Crystal  Case  Functional  Remark  Transition-state energy relative to the gas-phase molecule and pristine glass [eV]
InGaZnO4 in the amorphous state  reaction In-O + H2S → In-SH + H-O of one molecule with one In-O bond, at one representative 2.12 Å In–O bond, attacked In coordinated by 5 O, leaving O by 4 In at 90°, 99° and 117° to that bond  r2SCAN+rVV10  barely checked against measurements; a learned potential made the glass; other bonds change too; probably about 0.2 eV too low, to judge by coupled cluster on molecules; the search is unsure in glasses with a metal; the attacked bond doesn't fully break  3.83